Simulation summary

Compound, Symmetry, Case, Functional, Remark, Result
InB3P3As, P3m1, -, LDA, doubtful: the cell is unstable against strain in DFT, elastic constant C11 238.4 GPa; elastic constant C12 63.08 GPa; elastic constant C13 18.30 GPa; elastic constant C33 66.92 GPa; elastic constant C44 -36.70 GPa
monoclinic ordered Mg0.25Zn0.75S0.5Te0.5, "C2, #5", uniaxial strain ∥ [100]: -1.6%, r2SCAN, -, volume 24.5 Å³/atom
monoclinic MgLi2SiSSe3, "Cm, #8", -, HSE12, -, computed band gap 3.78 eV
tetragonal ordered RbBr0.2I0.8, "I4/mmm, #139", -, r2SCAN, -, mean electron effective mass 0.37 m_e